{"formula": "reaction TiCpCl3* + H* → TiCl3* + CpH* on Al-terminated Al3Ti(110)", "xc": "harmonic transition-state theory on rev-vdW-DF2", "remark": "this method missed its lab check on barriers; the path may rise further; a lower minimum lies just before the saddle; only an estimate, as no saddle converged", "log10 of the site-normalized forward rate constant in s⁻¹ at unit coverages, 200 °C": 12.2, "log10 of the site-normalized forward rate constant in s⁻¹ at unit coverages, 300 °C": 12.1, "log10 of the site-normalized forward rate constant in s⁻¹ at unit coverages, 400 °C": 12.0}
{"formula": "amorphous InGaZnO4 (cooled at 270 K/ps)", "case": "O atom (bonded to 2 Ga and 2 Zn; 3.63 Å from the defect) at an O vacancy (charge 0; the missing O was bonded to 1 In and 2 Zn; nearest metals Zn at 1.7 Å, Zn at 1.7 Å, In at 2.5 Å, Ga at 3.6 Å and Zn at 3.6 Å)", "xc": "HSE06 on r2SCAN geometries", "remark": "such values missed their lab check; a learned potential made the glass; the sign means little, as η is near 1", "electric quadrupole coupling constant C_Q of the O-17 nucleus [MHz]": 4.00}
{"formula": "decomposition of surface-bound CH2NH to surface-bound CHNH and hydrogen adatom on Co(0001)", "xc": "harmonic transition-state theory on r2SCAN+rVV10//rev-vdW-DF2", "remark": "the same calculation in rev-vdW-DF2 missed its lab check on barriers", "log10(k1/s⁻¹), forward step, T = 200 °C": 10.7, "log10(k1/s⁻¹), forward step, T = 300 °C": 11.1, "log10(k1/s⁻¹), forward step, T = 400 °C": 11.5, "log10 of the site-normalized backward rate constant in s⁻¹ at unit coverages, 300 °C": 6.9, "log10 of the reactive uptake coefficient per gas-surface collision at T = 300 °C": 0.0}
{"formula": "gaseous Zn(NHtBu)", "case": "name: (tert-butylamido)zinc", "xc": "ωB97X-D3(BJ)", "r(Zn-N) [Å]": 1.876}
{"formula": "a-SiO2 with an OH site density of 4.1 sites/nm²", "case": "reaction O-H* + Mo(PhEt)2 → O-Mo(PhEt)(PhEt·H)* (Mo(PhEt)2 = bis(ethylbenzene)molybdenum) at a full inhibitor layer of bis(dimethylamino)dimethylsilane (bound by SiMe2(NMe2)2 + H* → SiC4H12N* + C2H7N; 2.1 per nm²), 1.45 nm² supercell", "xc": "HSE06-D3(BJ)//r2SCAN+rVV10", "remark": "not checked against measurements; one patch of a glass that a learned potential made; the slab has a lower form", "ETS − E(separated reactants) [eV]": 1.86, "activation energy from the adsorbed state [eV]": 2.63, "increase in TS energy caused by the inhibitor, relative to the uninhibited surface, each at its best site [eV]": 1.96, "ΔE, separated reactants → adsorbed products [eV]": 0.90}
{"formula": "vacant O site near the boundary between non-crystalline Al2O3 and non-crystalline InGa3Zn2O8", "case": "2.3 Å into the amorphous InGa3Zn2O8 from interface 2, total charge +1, reaction: H in the O vacancy → the vacancy + H on a nearby anion", "xc": "r2SCAN + harmonic transition-state theory", "remark": "one path at one site in one model; the products have a lower arrangement; only H's modes are counted; no tunnelling; not checked against measurements", "reverse H/D kinetic isotope effect at 125 °C": 5.9, "reverse H/D kinetic isotope effect at 400 °C": 2.9}
{"formula": "amorphous In-Ga-Zn oxide (In:Ga:Zn = 1:2:1)", "case": "Ga atom (bonded to 5 O; 2.97 Å from the defect) at interstitial H (charge +1; as a hydroxyl; nearest metals Ga at 2.5 Å, In at 2.7 Å, Zn at 2.7 Å, In at 2.9 Å and Ga at 2.9 Å)", "xc": "r2SCAN meta-GGA", "remark": "not checked against measurements; a learned potential made the glass; without the cell's charged background, about 0.2 eV higher per unit of positive charge; with the core hole its sign may differ", "initial-state ΔBE(Ga 1s) vs. the Ga mean in the defect-free film [eV]": -0.15, "ΔEB(Ga 1s, initial state) with respect to the same site in the defect-free cell [eV]": -0.03}
{"formula": "polar o-HfO2 with 3.12% of the cations replaced by Mg and 1.56% of the O sites left vacant as compensation", "case": "Hf31MgO63 SQS supercell, one configuration, matched to the polar phase's (111) plane at +1% biaxial strain, own lowest-energy orientation", "xc": "r2SCAN+rVV10", "effective CN of Mg": 5.5, "average first-shell bond length of Mg [Å]": 2.115, "effective CN of Hf": 6.7, "average first-shell bond length of Hf [Å]": 2.134, "effective CN of O": 3.4, "average first-shell bond length of O [Å]": 2.133}
{"formula": "appearance of H⁺ from gaseous C2H5Cl under electron impact (co-products: CH2ClCH2 + 2 e⁻)", "case": "parent molecule: chloroethane", "xc": "ωB97M-V//ωB97X-D3(BJ)", "Eth (thermochemical, 0 K) [eV]": 17.75}
{"formula": "gaseous PH2(NHMe)", "case": "name: (methylamino)phosphine", "xc": "binary-encounter-Bethe (BEB) theory on Hartree-Fock orbitals with an ωB97M-V threshold", "remark": "not checked against measurements", "electron-impact ionization rate constant (Maxwellian EEDF, Te = 2 eV) [m³/s]": 3.4e-16, "electron-impact ionization rate constant (Maxwellian EEDF, Te = 3 eV) [m³/s]": 2.4e-15, "electron-impact ionization rate constant (Maxwellian EEDF, Te = 5 eV) [m³/s]": 1.4e-14, "electron-impact ionization rate constant (Maxwellian EEDF, Te = 10 eV) [m³/s]": 6.9e-14}
{"formula": "gas-phase dissociative ionization e⁻ + iPr-amd → (CH3)2CHNCNCH(CH3)2⁺ + CH3 + 2 e⁻", "case": "parent molecule: the neutral radical of the N,N'-diisopropylacetamidinato ligand", "xc": "r2SCAN-D4//ωB97X-D3(BJ)", "remark": "not checked against measurements", "Eth (thermochemical, 0 K) [eV]": 9.04}
{"formula": "two-atom system of uncharged Mg and Ba in free space", "case": "lowest electronic state found, unrestricted calculation", "xc": "scalar-relativistic r2SCAN", "⟨S²⟩ at 0.2 Å": 2.00, "⟨S²⟩ at 0.25 Å": 2.00, "⟨S²⟩ at 0.3 Å": 2.00, "⟨S²⟩ at 0.35 Å": 2.01, "⟨S²⟩ at 0.4 Å": 2.01, "⟨S²⟩ at 0.45 Å": 2.01}
{"formula": "Si-O bond-breaking step in wet etching of SiO2 (modeled by the Si(OSiH3)2Cl-OSiH3 cluster) by liquid water", "case": "associative route in pure H₂O, 3 explicit waters in addition to the reactants", "xc": "ωB97M-V/SMD//B3LYP-D4", "remark": "this method missed its lab check", "gas-phase ΔEel part of the activation Gibbs energy at 25 °C [kJ mol⁻¹]": 31.6, "continuum solvation contribution to ΔG‡ at 25 °C [kJ mol⁻¹]": -24.7, "ZPE correction to the activation free energy at 25 °C [kJ mol⁻¹]": 3.3, "ΔH_therm contribution to ΔG‡(25 °C) [kJ mol⁻¹]": -4.8, "contribution of the entropy of activation to ΔG‡ at 25 °C (−TΔS‡) [kJ mol⁻¹]": 61.6}
{"formula": "amorphous In-Ga-Zn-O (In:Ga:Zn = 2:1:1)", "case": "Ga atom (bonded to 4 O at 1.81 to 1.87 Å), quenched sample no. 3, free of defects", "xc": "HSE06 on r2SCAN geometries", "remark": "such values missed their lab check; a learned potential made the glass", "⁷¹Ga QCC (C_Q) [MHz]": 12.9}
{"formula": "a free-standing (110) film of 5 cation layers cut from polar orthorhombic (Pmn21) HfO2", "case": "indexed on a 3.4 × 5.1 × 3.8 Å cell, with 2 H2O taken up on each face per 47 Å² cell", "xc": "r2SCAN+rVV10", "remark": "not checked against measurements; sensitive to the arrangement of H", "effective CN in cation plane 1, counted from the surface of higher vacuum energy": 6.3, "effective CN in cation plane 2, counted from the surface of higher vacuum energy": 6.6, "effective CN in cation plane 3, counted from the surface of higher vacuum energy": 6.6, "effective CN in cation plane 4, counted from the surface of higher vacuum energy": 6.6, "effective CN in cation plane 5, counted from the surface of higher vacuum energy": 6.3}
{"formula": "gas-phase reaction V(OtBu)4 → V(OH)(OtBu)3 + Me2C=CH2", "xc": "ωB97M(2)//ωB97M-V", "remark": "not checked against measurements", "Δ‡H at 298 K (one step) [kJ mol⁻¹]": 223.7}
{"formula": "O/Ru(10-10) with 1.1 O atoms nm⁻² adsorbed on the originally clean surface", "case": "0.92 nm² surface cell", "xc": "r2SCAN+rVV10", "remark": "from a provisional projection; its electronic state is in doubt; r2SCAN+rVV10's magnetism here may be an artefact", "⟨ICOHP⟩ of O–Ru bonds, added O bound to 3 Ru [eV]": -3.34, "mean BO(O–Ru) by ICOBI, added O bonded to 3 Ru": 0.47}
{"formula": "O adsorbed on free-standing monolayer 1T-SnS2", "xc": "r2SCAN+rVV10", "remark": "the same atoms are lower as another defect; not checked against measurements", "ΔHf(q = 0) vs O2 gas [eV]": -0.75}
{"formula": "aqueous Si-N acid hydrolysis of Si(NH2)3-NHSiH3 (SiN cluster model) with H3O⁺", "case": "3 additional explicit H₂O, etchant at 1 mol L⁻¹, associative reaction path", "xc": "r2SCAN-D4/SMD//B3LYP-D4", "remark": "this method missed its lab check; in ωB97M-V/SMD it lies below a neighboring minimum, so is no barrier from that side", "Gibbs free energy of TS5 (H transfer) relative to the separated reactants at 25 °C [kJ mol⁻¹]": -71.5}
{"formula": "RhCl(CO)2···HI precursor complex on the gas-phase protolysis pathway to RhI(CO)2 + HCl", "case": "singlet spin state", "xc": "ωB97M-V//ωB97X-D3(BJ)", "remark": "not checked against measurements", "enthalpy change from the free reactants at 298 K [kJ mol⁻¹]": -76.0}
{"formula": "silicon (100) surface, 2×1 dimer reconstruction, with one hydrogen atom on each dimer atom", "case": "reaction Si-H* + Ru(EtCp)2 → Si-Ru(EtCp)* + EtCpH (Ru(EtCp)2 = bis(ethylcyclopentadienyl)ruthenium) at a full inhibitor layer of butylphosphonic acid (bound by BuPO3H2 + H* → PC4H10O3* + H2; 5.1 per nm²), cell footprint 1.18 nm², gas pressure set to 10 Pa", "xc": "transition-state theory on rev-vdW-DF2//r2SCAN+rVV10", "remark": "not checked against measurements; a surface atom is drawn up, over an unknown barrier; from a constrained structure, not a true saddle; its electronic state is in doubt; other bonds change too; the final products' energy is unknown; with estimated vibrations", "base-10 logarithm of the per-site net rate in s⁻¹ at 150 °C, assuming no competing reactions": -66.9, "base-10 logarithm of the per-site net rate in s⁻¹ at 250 °C, assuming no competing reactions": -54.7, "base-10 logarithm of the per-site net rate in s⁻¹ at 350 °C, assuming no competing reactions": -46.4}
{"formula": "wurtzite GaN", "sg": "P63mc", "case": "Sn on Ga's site next to a vacancy of Ga, charge -1, spin 1/2, about C1 symmetry, nucleus: Sn with 4 N at 1.96 to 2.11 Å, part of the defect, 4.63 Å from the atom with the most spin", "xc": "r2SCAN on HSE06 geometries", "local spin population from Voronoi analysis [electrons]": 0.000}
{"formula": "amorphous Ta2O5 with 4.7 OH per nm²", "case": "etch step *Ta + *OH + HF(g) → *Ta-F + H2O(g) (HF turning OH into H2O), at a site with one Ta that starts bonded to O at 1.88, O at 1.93, O at 1.98, O at 2.01, O at 2.02 and O at 2.14 Å, 1.27 nm² cell", "xc": "r2SCAN+rVV10", "remark": "one patch of a glass that a learned potential made; the surface is metastable, as it has a lower form", "energy of the highest occupied state of the initial slab, referenced to vacuum [eV]": -6.64, "pre-reaction lowest unoccupied energy level of the slab with respect to vacuum [eV]": -2.91, "top of the slab's occupied states relative to vacuum at the end of the step, with any evolved gas removed [eV]": -6.95, "position of the slab's lowest empty electronic level after the step and loss of any gaseous product (vacuum level set to zero) [eV]": -3.27}
{"formula": "ZnO in the P63mc structure containing 5.9×10²⁰ aluminum impurities per cubic centimeter on 1.39% of the zinc lattice positions", "case": "non-SOC calculation, ordered array of neutral impurities, host at its undoped r2SCAN lattice constants", "xc": "TASK on r2SCAN geometries", "remark": "not checked against measurements", "free-electron-to-donor ratio n/ND": 1}